Calculated properties

Q: What does DFT-HSE06 give for Cs2TeF6 [R3m, #160]?
A: The theoretical electronic band gap is 5.61 eV.

Q: What does r2SCAN+rVV10 give for KSnSbI6 [P312, #149]?
A: The net magnetization is 0.00 μ_B/atom.

Task: estimate the DFT-r2SCAN result for OsBe5 [F-43m, #216].
Answer: heat of formation -0.18 eV/atom

Task: estimate the DFT-r2SCAN result for BaBi2 [P21/m].
Answer: V/N 38.5 Å^3/atom

Task: estimate the DFT-r2SCAN result for LiLa2FeO6 [R-3].
Answer: density 6.46 g/cm³, formation energy with respect to competing phases -73 meV atom⁻¹ and E_coh 5.89 eV/atom

Q: What does DFT (LDA) give for MnNiP [P-62m]?
A: The density is 7.54 g/cm³ and the DOS at EF is 0.89 per eV per atom.

Q: What does DFT-r2SCAN give for LiZr2Sb3 [P-4m2, #115]?
A: The net magnetization is 0.00 μ_B/atom.

Q: What does DFT-r2SCAN give for LiEuAlF6 [P21/c, #14]?
A: The density is 4.46 g/cm³, the formation energy with respect to competing phases is 7 meV atom⁻¹ and the E_coh is 5.20 eV/atom.

Task: estimate the DFT-r2SCAN result for SrCrTeO6 [P312, #149].
Answer: heat of formation -2.06 eV/atom

Task: estimate the r2SCAN+U result for Fe5O5F3 [P1, #1].
Answer: V/N 11.9 Å^3/atom

Q: What does DFT-HSE06 give for ordered CsIn0.5Al0.5F3 [Fm-3m, #225]?
A: The theoretical electronic band gap is 5.50 eV.

Q: What does DFT-PBE give for K2TiBr6 [P21/c]?
A: The theoretical electronic band gap is 1.68 eV.